DFT results

As1 Fe1 P1 (space group Pmn2$_{1}$); r²SCAN; density: 6.50 g/cm3; E$_{hull}$ (compound itself excluded from the hull): 31 meV per atom; cohesive energy (E$_{coh}$): 3.91 eV atom⁻¹
Ge1 O4 Sn1 (space group Cmmm); r2SCAN+rVV10; bulk elastic modulus: 236 GPa
PbLaBi3Nb2O11Te (space group P21); r²SCAN; elastic shear modulus: 42 GPa; E: 105 GPa
Nb3 O8 Sc1 (space group P$\bar{4}$m2); r²SCAN; energy width ΔE of the transparent range above the lowest plasmon resonance: 1.89 eV; bandwidth of hyperbolic dispersion: 0.89 eV; CIELAB chroma: 9; L* value: 45; a* (redness/greenness): -3; b* color value (+ yellow, − blue): -9
Al1 F6 K1 Na2(10$\bar{1}$1) slab (space group R3); r²SCAN; surface energy σ: 0.54 J m-2
Ga1 N3 Zr4 (space group P6$_{3}$/mmc); r²SCAN; 300 K resistivity of 8-nm-wide square nanowires from r2SCAN, corrected for spin-orbit interaction where applicable: 67.8 μΩ·cm; Drude momentum relaxation time of electrons at 300 K in r2SCAN, with any spin-orbit coupling correction included: 12.0 fs; ρ$_{ph}$(77 K) from Ziman's formula (r2SCAN, with any SOC correction): 4.98 μΩ·cm; plasma frequency (r2SCAN, with any SOC correction): 2.90 eV; temperature coefficient of the phonon-limited resistivity at 300 K (r2SCAN, with any spin-orbit correction): 0.426 % per K; r2SCAN electrical resistivity anisotropy ratio (max/min, including any SOC correction): 1.03
Al3 Ge2 Re1 Ru2 (space group P4/mmm); r²SCAN; elastic shear modulus: 136 GPa; E: 334 GPa
Cl2 F3 Li1 Mo1 O1(01$\bar{2}$) slab (space group P$\bar{1}$); r2SCAN+rVV10; surface energy σ: 0.25 J m-2
low-temperature monoclinic barium bismuthate(11$\bar{2}$) slab (space group P2$_{1}$/c); r²SCAN; surface energy σ: 0.63 J m-2
Ca1 Sn1 Sr1 (space group F$\bar{4}$3m); r²SCAN; net spin moment: 0.00 μB per atom
LiScTi2O6 (space group R3); r²SCAN; net spin moment: 0.00 μB per atom
Nd1 S2 Tl1 (space group R$\bar{3}$m); r2SCAN+rVV10; heat of formation: -1.69 eV atom⁻¹
Ag1 Co1 Ni1 O4 (space group P2$_{1}$/m); r²SCAN; net spin moment: 0.00 μB per atom
MoBeSi (space group Fdd2); PBEsol; heat of formation: -0.24 eV atom⁻¹
O6 Pb1 Ta1 Tl1 Zr1(010) slab (space group Pmn2$_{1}$); r²SCAN (remark: perhaps lowered by a distortion); surface energy σ: 0.84 J m-2
KNa5AlAs3 (space group P-1); HSE06; calculated lowest direct bandgap: 1.36 eV